Calculated properties

We ran optB88-vdW//rev-vdW-DF2 on the surface reaction Al(CH3CH(CH2)CH3)2(ads) → Al(CH3CH(CH2)CH3)(ads) + CH3CH(CH2)CH3(ads) on CoAl(110) with Al/Co termination (remark: the same calculation in rev-vdW-DF2 missed its lab check) and found that its reaction barrier measured from the adsorbed reactant is 0.32 eV.
When the reaction Al(N(CH3)2)Cl2* → AlCl2* + N(CH3)2* on Al/Ni-terminated NiAl(110) is calculated with RPBE//rev-vdW-DF2, the reaction barrier measured from the adsorbed reactant is 0.88 eV and the apparent activation energy relative to the gas-phase reactant is -0.04 eV.
We ran r²SCAN+rVV10//rev-vdW-DF2 on *RuO3 → *RuO2 + *O over Ru(10-11) (remark: the same calculation in rev-vdW-DF2 missed its lab check) and found that its reaction barrier measured from the adsorbed reactant is 0.21 eV and its apparent activation energy relative to the gas-phase reactant is -6.20 eV.
When the reaction Al(CH3)3* → Al(CH3)2* + CH3* on Al-terminated θ-CuAl2(001) precovered with 2.2 acac per nm² (1.83 nm² cell, acac: acetylacetonate) is calculated with optB88-vdW//rev-vdW-DF2 (remark: the same calculation in rev-vdW-DF2 missed its lab check on clean surfaces' barriers; the layer has a lower arrangement that the search missed; the layer rearranges into a higher form than its reference, and a lower one may exist; the barrier may be too low, as DFT didn't follow the whole path; getting through the layer probably has a higher barrier), the reaction barrier measured from the adsorbed reactant is 1.11 eV and the apparent activation energy relative to the gas-phase reactant is 0.49 eV.